According to r2SCAN+D3(BJ), MgSc₂S₄ in #166 (under +1.8% shear between [112̄0] and [11̄00]) has a hole mass (harmonic mean over directions) of 1.720 m_e, an energy relative to the unstrained cell of 0.412 meV/atom and a shear stress of 0.314 GPa.

According to MACE-MPA-0 (machine-learned potential), Al₅P₂Bi₃ in #44 has a shear modulus (Hill average) of 21.75 GPa, a Young's modulus (Hill average) of 58.14 GPa, a Poisson's ratio (Hill average) of 0.337, a longitudinal speed of sound in a polycrystal of 4.192 km/s, a transverse speed of sound in a polycrystal of 2.081 km/s and an elastic Debye temperature of 231.1 K.

At the N12 level, Fe₄Co₃Pt in #139 shows a density of states within about 0.2 eV of the Fermi level of 0.995 states/eV per atom, a spin polarisation near the Fermi level of -70.75 % and a largest spin moment on one atom of 2.648 μB.

According to HSE06, Au₄InSn₂Sb in #139 has a density of states within about 0.2 eV of the Fermi level of 0.403 states/eV per atom.

At the PBEsol level, InAl₃P₃Sb in #25 shows a calculated band gap of 0.82 eV.

At the r²SCAN level, Tl4MnSnF12 in R-3m (-0.5% biaxial strain in the (0001) plane) shows a strain normal to the (0001) plane of 0.615 %.

At the PET-OMAD-S (machine-learned potential) level, SrSnS2 in Pmc21 (remark: without LO-TO splitting) shows a highest zone-center phonon of 253 cm⁻¹.

According to LDA, C₂Cl₃N in #36 (P = 3 GPa) has a volume of 15.9 Å³ per atom.